MACE-MPA-0 (machine-learned potential) predicts that CdSiO3 (C2/c, No. 15) (at 2 GPa) has an enthalpy with the Pmn21 phase taken as zero of -216.0 meV per atom.